DFT results

We ran r²SCAN on a Ga atom (with a share of the trapped electrons; neighbours O at 1.94, 1.95, 1.99 and 2.14 Å; nearest metal Ga at 2.44 Å; 1.71 Å from the defect) at an O vacancy with one H 3.0 Å away (charge -1; as H on metal; the missing O was bonded to 3 Ga; the metals nearest to the vacant site are Ga at 1.4 Å, Ga at 1.7 Å, Ga at 2.2 Å, Ga at 3.5 Å and Ga at 3.5 Å) in amorphous indium-gallium oxide (1:5 In:Ga) (remark: not checked against measurements; a learned potential made the glass; metals trap two of the electrons, and in HSE06 such forms are almost never as stable as charge +1; includes a lasting rearrangement of the glass; without the cell's charged background, about 0.2 eV higher per unit of positive charge; with the core hole its sign may differ) and found that its initial-state Ga 1s binding energy relative to the average for gallium in the defect-free film is -0.06 eV and its initial-state contribution to the Ga 1s binding energy shift, referenced to the same atom with no defect present is -0.09 eV. We ran r²SCAN on a Ga atom (bonded to 4 O; 3.84 Å from the defect) at an O vacancy holding two H (charge +2; as one H on metal and a hydroxyl; the missing O was bonded to 2 Ga; nearest metals Ga at 1.8 Å, Ga at 2.0 Å, Ga at 2.7 Å, In at 3.3 Å and In at 3.5 Å) in amorphous indium-gallium oxide (1:2 In:Ga) (remark: not checked against measurements; a learned potential made the glass; without the cell's charged background, about 0.2 eV higher per unit of positive charge; with the core hole its sign may differ) and found that its initial-state Ga 1s binding energy relative to the average for gallium in the defect-free film is -0.04 eV and its initial-state contribution to the Ga 1s binding energy shift, referenced to the same atom with no defect present is -0.05 eV.